Calculated properties

compound & space group & system & theory & remark & result \\
\hline
(1 0 0)-oriented MoW2Ge2Si4 surface & No. 42 & 6.9 Å film & r2SCAN+SOC & - & work function 4.33 eV \\
(1 0 0)-oriented TiWO4 surface & No. 51 & 3.9 Å film & WC & - & surface energy 0.78 J/m² \\
(1 0 0)-oriented TaVO4 surface & No. 65 & 9.9 Å film & DFT (LDA) & - & density of states within about 0.2 eV of the Fermi level 0.416 states/eV per atom; spin polarisation near the Fermi level 52.00 %; largest spin moment on one atom 2.119 μB \\
(1 0 0)-oriented Co2LaGeSi surface & No. 107 & 8.0 Å film & DFT-PBE & - & work function 4.03 eV \\
(1 0 0)-oriented SnGeO4 surface & No. 113 & 9.3 Å film & DFT-HSE06 & - & calculated smallest direct gap 3.094 eV \\
ZnMgO2 & No. 31 & nickel dopant on a zinc site, 1 in 8 & DFT-PBE & - & substitution energy 2.24 eV \\
vacancy-ordered double perovskite cesium hexabromoplatinate(IV) & - & neutral bromine vacancy, 36-atom cell & DFT-r2SCAN & - & mean outward shift of the defect site's first shell of neighbours 0.053 Å; largest shift of a host atom 0.195 Å \\
SnSi2Ge & No. 156 & - & MS2 & doubtful: it includes the strain energy of another functional's geometry & energy of mixing from SnGe3 and SnSi3 in the P3m1 structure 31.86 meV/atom \\
Hg2ZnMgTe4 & No. 82 & - & DFT-PBE & doubtful: it includes the strain energy of another functional's geometry & energy of mixing from MgZn3Te4 and MgHg3Te4 in the I-42m structure 1.669 meV/atom \\
(0 0 1)-oriented Au2Pd surface & No. 139 & 17.8 Å film & DFT-PBE & - & work function 5.16 eV \\
(1 0 0)-oriented InCuAg2 surface & No. 119 & 8.1 Å film & DFT-PBEsol & - & surface energy 1.08 J/m² \\
D023 ZrAl3 & I4/mmm & Hg substituting for Al (site 3 of 3), 4.17% Hg & DFT-r2SCAN & - & lattice constant a 4.020 Å; lattice constant c 17.24 Å; mean distance from the doped site to its 12 nearest neighbours 2.950 Å; change in volume per atom 1.248 % \\
Co4NiSi10 & C2/m & Ge substituting for Si (site 4 of 5), 1 in 30 & DFT-r2SCAN & - & substitution energy 0.69 eV \\
GeSi7 & No. 160 & arsenic dopant on a germanium site, under +1% of biaxial strain in the (0001) plane ({111} on the underlying cubic axes), 1 in 4 & DFT-PBE & doubtful: it includes the strain energy of another functional's geometry & substitution energy 0.43 eV \\
(11-20)-oriented Zn3Cd2S5 surface & No. 160 & 6.0 Å film & PET-OMat-S (machine-learned potential) & - & surface energy 0.35 J/m² \\
AlInPAs & No. 160 & sulfur dopant on a phosphorus site (next to 1 Al and 3 In), 1 in 8 & DFT (LDA) & - & calculated gap between filled and empty levels 0.000 eV \\